## vacant O site with NH introduced, near the interface of amorphous HfO2 on amorphous SiO2, 1.2 Å into the amorphous HfO2 from interface 1
r²SCAN results
remark: one site in one model; its depth differs with its charge; not checked against measurements
BE relative to a free NH radical (positive = bound), charge state +1 initial and final: 4.42 eV